IrCuB in Fdd2, neutral Cu vacancy defect
functional: r2SCAN meta-GGA
change of the net moment by a vacancy: 0.00 μB